According to DFT (PBEsol), a Sn-on-Al substitution in Mg-Al-In compound Mg$_{2}$AlIn (P2/m) (1 in 8) has a cell parameter a of 5.138 Å, a b lattice parameter of 3.213 Å, a lattice parameter c of 5.557 Å, a mean dopant-site bond length (CN = 12) of 3.181 Å and a ΔV$_{atom}$/V$_{atom}$ of 1.255 %.
At the DFT (PBE) level, AgCuAs2S2 (Pmn21) shows a V/N of 22.0 Å3/atom.
At the DFT (PBEsol) level, a film, in (0001) orientation, of Fe-Co compound FeCo$_{2}$ (about 12 Å thick ({111} on the underlying cubic axes)) shows a calculated electronic band gap of 0.00 eV.
Measurements on CrCl3 (R-3) find a = 6 Å (FeCl3 type). According to r2SCAN+rVV10, rhombohedral CrCl$_{3}$ has a cell parameter a of 5.950 Å and a lattice parameter c of 17.15 Å.
At the r2SCAN+D3(BJ)-ATM level, a Ge-on-As substitution (site 2 of 2) in Ta$_{4}$As$_{3}$P (C2) (1 in 12) (remark: doubtful) shows an energy of substitution of 1.17 eV.
At the HSE06@PBE level, the (11-20) facet of KO$_{3}$Cl phase II (R3m) (17.1 Å film) shows an ionization energy of 7.41 eV.
At the DFT (PBE) level, a neutral Hf-on-Nb antisite defect (site 1 of 3) in Hf$_{2}$Ta$_{3}$Nb$_{3}$C$_{8}$ (hafnium tantalum niobium carbide) (P1) (32-atom cell) shows a density of states within about 0.4 eV of the Fermi energy of 0.303 states/eV per atom.
According to DFT (PBEsol), a (110) film of YCu (about 7 Å thick, with Sc for the outermost Y) has a work function of 3.52 eV.
At the DFT (PBEsol) level, the (110) surface of rock-salt TiN (Fm-3m) (5.9 Å film) shows a mean nearest-neighbour distance of 2.000 Å, a slab thickness between the outermost nuclei of 4.405 Å and a shortest nearest-neighbor distance of 1.963 Å.
At the DFT (PBEsol) level, the (110) facet of Sc-Nb-Ga compound ScNbGa$_{2}$ (P4/mmm) (4.1 Å film) shows a γ$_{surf}$ of 1.39 J/m².
At the DFT (PBE) level, a W-on-Ti substitution in Zr$_{3}$TiN$_{4}$ (zirconium titanium nitride) (Pm-3m) (1 in 4) shows a cell parameter a of 4.526 Å, a mean dopant-site bond length (CN = 6) of 2.307 Å and a ΔV$_{atom}$/V$_{atom}$ of -0.025 %.
Experiment gives InN (P63mc) a band gap of 0.7 eV (300 K, direct). At the HSE06 hybrid DFT level, hexagonal InN shows a calculated smallest direct gap of 0.729 eV.
According to GFN1-xTB (tight binding), Si$_{7}$C$_{3}$Ge$_{4}$ (R3m) has a density of states within about 0.4 eV of the Fermi energy of 0.127 states/eV per atom.
At the PBE+D3(BJ) level, BiSbSeTe$_{2}$ (R3m) shows a V/N of 30.5 Å3/atom.
At the MACE-MPA-0 (machine-learned potential) level, Ni$_{2}$Ru$_{2}$PdPtSi$_{3}$ (Amm2) shows a VRH shear modulus G of 73.48 GPa, a modulus of elasticity (Hill average) of 196.7 GPa, a highest phonon frequency at q = 0 for the cell used in the calculation of 366.0 cm-1, a ΔE$_{mix}$ vs. Amm2 PtPd$_{3}$Ni$_{2}$Si$_{3}$ and Amm2 PtRu$_{3}$Ni$_{2}$Si$_{3}$ of 8.308 meV/atom, a Poisson's ratio ν$_{H}$ in the Hill approximation of 0.338 and a longitudinal sound velocity v$_{l}$ (polycrystalline) of 5.462 km s⁻¹.
At the DFT-LDA level, Hf$_{2}$ZrTiCl$_{12}$ (hafnium zirconium titanium chloride) (P-31m) shows a V/N of 23.7 Å3/atom.